Compound; Symmetry; System; Functional; Remark; Result
CrTeS; F-43m; at 300 K; r²SCAN; -; "frequency below which phonons contribute 50% of κL 28 cm-1; frequency below which phonons contribute 90% of κL 80 cm-1"
La4Ti3O12; R-3; electron carriers; HSE06 with spin–orbit coupling; -; "Seebeck coefficient S at T = 600 K and doping concentration 1e+18 cm⁻³ -818 μV K⁻¹; Seebeck coefficient S at T = 600 K and doping concentration 1e+19 cm⁻³ -620 μV K⁻¹; Seebeck coefficient S at T = 600 K and doping concentration 1e+20 cm⁻³ -422 μV K⁻¹; Seebeck coefficient S at T = 600 K and doping concentration 1e+21 cm⁻³ -229 μV K⁻¹"
ordered CdSe0.5S0.5; P-4m2; -; r2SCAN with spin–orbit coupling; -; intrinsic charge-carrier density (ni, 900 K) 1.8e+16 cm^-3
C49 HfSi2; Cmcm; at 300 K; r²SCAN; -; "frequency below which phonons contribute 50% of κL 78 cm-1; frequency below which phonons contribute 90% of κL 247 cm-1"
ZrMo2O8 (zirconium molybdate); P-31c; -; r2SCAN and r2SCAN+rVV10; has imaginary modes; static k value 12
Rh3InPbS2; R-3m; electrons; HSE06 with spin–orbit coupling; -; "Seebeck coefficient S at T = 300 K and doping concentration 1e+18 cm⁻³ -18 μV K⁻¹; Seebeck coefficient S at T = 300 K and doping concentration 1e+19 cm⁻³ -18 μV K⁻¹; Seebeck coefficient S at T = 300 K and doping concentration 1e+20 cm⁻³ -18 μV K⁻¹; Seebeck coefficient S at T = 300 K and doping concentration 1e+21 cm⁻³ -17 μV K⁻¹"
BiGaTe; Pm; -; r2SCAN+rVV10; -; "high-frequency edge of the phonon DOS 234 cm-1; highest LO phonon frequency at Γ 234 cm-1; ⟨ωph⟩ 113 cm-1; TD derived from the average phonon frequency 216 K; max. phononic bandgap width 30 cm-1; zero-point vibrational energy (ZPVE) 21.0 meV per atom"
Rb2SiS3; C2/m; -; r2SCAN+rVV10; -; "Rb a-axis RMS displacement at 298 K 0.169 angstrom; square root of the b-axis mean-square displacement of Rb at 298 K 0.168 angstrom; square root of the c-axis mean-square displacement (MSD) of Rb at 298 K 0.160 angstrom; Si a-axis RMS displacement at 298 K 0.131 angstrom; square root of the b-axis mean-square displacement of Si at 298 K 0.123 angstrom; square root of the c-axis mean-square displacement (MSD) of Si at 298 K 0.122 angstrom"
Ca5MgS6; C2/m; at 600 K; r²SCAN; -; "phononic part of the thermal conductivity 4.0 W/m-K; lattice thermal conductivity without isotope scattering 4.0 W/m-K; polycrystalline lattice thermal conductivity (100 nm grain size) 3.1 W/m-K; lattice thermal diffusivity 2.2 mm²/s; CV per unit volume 1.83 MJ/(m³ K); anharmonic phonon linewidth as a percentage of phonon frequency (weighted by heat capacity) 4.3"
Ag2HgSnSe2S2; C2; -; r2SCAN+rVV10; -; "Ag-projected ⟨ωph⟩ 70 cm-1; Hg-projected ⟨ωph⟩ 55 cm-1; Sn-projected ⟨ωph⟩ 139 cm-1; Se-projected ⟨ωph⟩ 143 cm-1; S-projected ⟨ωph⟩ 243 cm-1"
Mn-cordierite (Mn2Al4Si5O18); -; -; r2SCAN+U; -; "Mn-projected ⟨ωph⟩ 189 cm-1; Al-projected ⟨ωph⟩ 487 cm-1; Si-projected ⟨ωph⟩ 604 cm-1; O-projected ⟨ωph⟩ 514 cm-1"
Zn4P6N12Te; I-43m; -; r²SCAN; -; "root-mean-square displacement of Zn along one axis at 0 K 0.041 angstrom; root-mean-square displacement of P along one axis at 0 K 0.036 angstrom; root-mean-square displacement of N along one axis at 0 K 0.050 angstrom; root-mean-square displacement of Te along one axis at 0 K 0.036 angstrom"
ordered Ge0.1875Si0.8125; P1; -; r²SCAN; -; "powder d_eff 0.40 pm/V; maximum SHG coefficient d for parallel pump and harmonic polarizations 0.58 pm/V; Miller δ 0.000 pm/V"
Ba2Ag2HfSe5; C2/m; -; HSE06 with spin–orbit coupling; -; "electrical conductivity per relaxation time σ/τ of the undoped material in its most conductive direction at 600 K 0.0021 ×10¹⁸ per Ω m s; electrical conductivity per relaxation time σ/τ of the undoped material in its most conductive direction at 900 K 0.059 ×10¹⁸ per Ω m s; second-largest principal value of intrinsic σ/τ at 600 K 0.00059 ×10¹⁸ per Ω m s; second-largest principal value of intrinsic σ/τ at 900 K 0.015 ×10¹⁸ per Ω m s; undoped electrical conductivity normalised by relaxation time τ (third principal axis, 600 K) 0.00042 ×10¹⁸ per Ω m s; undoped electrical conductivity normalised by relaxation time τ (third principal axis, 900 K) 0.012 ×10¹⁸ per Ω m s"
BaZnO2 (barium zincate); P3121; -; r²SCAN; signs depend on the cell's orientation; "Pockels coefficient r11 -4.15 pm/V; Pockels coefficient r41 -0.11 pm/V"
delafossite NdCuO2; -; -; r²SCAN; -; "Fröhlich α (electrons) 1.86; Eb (electron polaron) 88 meV; electron effective mass including polaronic renormalisation 0.93 m_0; valence-band Fröhlich constant 3.20; binding energy E_pol of a hole polaron 154 meV; m* (hole polaron) 4.3 m_0"
YFeF6; Fm-3m; -; r2SCAN+U and HSE06; has imaginary modes; "optical permittivity ε_opt 2.04; phonon contribution to the static permittivity 4.53; refr. index 1.43; optical anisotropy Δn 0.000; optical reflectivity at photon energies below Eg 0.031; electronic contribution to the polarizability 8.54 Å³ per formula unit"
SiS (silicon monosulfide); Cmc21; temp. 600 K; r2SCAN+rVV10; -; "phonon frequency at 50% of cumulative κ_lat (grain size 100 nm) 133 cm-1; phonon frequency at 90% of cumulative κ_lat (grain size 100 nm) 295 cm-1"
HfTiO4; P21212; -; r²SCAN; signs depend on the cell's orientation; "ionic part of the EO coefficient r41 10.5 pm/V; ionic part of the EO coefficient r52 8.99 pm/V; ionic part of the EO coefficient r63 0.64 pm/V"
MgInAlSe4; I-4; temp. 300 K; r2SCAN+rVV10; -; "frequency below which phonons contribute 50% of κL 34 cm-1; frequency below which phonons contribute 90% of κL 66 cm-1"
KCuO; I4/mmm; -; r²SCAN; -; "powder d_eff 0.00 pm/V; maximum SHG coefficient d for parallel pump and harmonic polarizations 0.00 pm/V"
Co2N; Pnnm; -; r²SCAN; -; "Co-projected ⟨ωph⟩ 197 cm-1; N-projected ⟨ωph⟩ 492 cm-1"
AlSe (aluminum monoselenide); P63/mmc; -; r2SCAN with spin–orbit coupling; -; "undoped electrical conductivity over relaxation time along the a axis at 900 K 0.0012 ×10¹⁸ per Ω m s; ratio of c-axis electrical conductivity to relaxation time at 900 K without doping 0.0025 ×10¹⁸ per Ω m s"
SrMgIn3; I-4m2; -; r²SCAN; -; "critical temperature Tc (Coulomb pseudopotential μ* = 0.10) 0.00 K; critical temperature Tc (Coulomb pseudopotential μ* = 0.16) 0.00 K"
Sr3As2; Pnma; at 600 K; r2SCAN+rVV10; -; "median phonon MFP for thermal transport 6.3 nm; median heat-carrier speed 2.1 km s⁻¹; median τph (heat carriers) 2.9 ps"
Na8CeSi6O18; R-3m; electron carriers; r2SCAN with spin–orbit coupling; The electrons are so heavy that they may hop rather than move in bands, which the calculation assumes; "Seebeck coefficient S at T = 600 K and doping concentration 1e+18 cm⁻³ -787 μV K⁻¹; Seebeck coefficient S at T = 600 K and doping concentration 1e+19 cm⁻³ -588 μV K⁻¹; Seebeck coefficient S at T = 600 K and doping concentration 1e+20 cm⁻³ -391 μV K⁻¹; Seebeck coefficient S at T = 600 K and doping concentration 1e+21 cm⁻³ -201 μV K⁻¹"
Zn4Se3S; R3m; -; r²SCAN; -; "square root of the c-axis mean-square displacement (MSD) of Zn at 298 K 0.110 angstrom; root mean square atomic displacement (Zn, ⊥ c, 298 K) 0.111 angstrom; square root of the c-axis mean-square displacement (MSD) of Se at 298 K 0.095 angstrom; root mean square atomic displacement (Se, ⊥ c, 298 K) 0.096 angstrom; square root of the c-axis mean-square displacement (MSD) of S at 298 K 0.094 angstrom; root mean square atomic displacement (S, ⊥ c, 298 K) 0.093 angstrom"
Sr3ZnSb2O9; P-3m1; holes; r2SCAN with spin–orbit coupling; -; "maximum PF/τ at 300 K 42 ×10¹⁰ W/(m K² s); maximum PF/τ at 600 K 66 ×10¹⁰ W/(m K² s); maximum PF/τ at 900 K 76 ×10¹⁰ W/(m K² s)"
Zn2GeSiP4; I-4; -; r²SCAN; signs depend on the cell's orientation; "second harmonic generation (SHG) coefficient d14 67.1 pm/V; second harmonic generation (SHG) coefficient d31 -7.13 pm/V"
BaGe2F6; C2/c; -; r²SCAN; -; "high-frequency edge of the phonon DOS 580 cm-1; highest LO phonon frequency at Γ 580 cm-1; ⟨ωph⟩ 224 cm-1; TD derived from the average phonon frequency 430 K; max. phononic bandgap width 86 cm-1; zero-point vibrational energy (ZPVE) 41.7 meV per atom"
Sr4SeS3; C2/m; -; r2SCAN+rVV10; -; V/N 28 Å^3/atom
Ag2CdSiSe3S; Cm; -; r2SCAN+rVV10; -; specific heat at constant volume at 298 K 0.296 kJ/(kg K)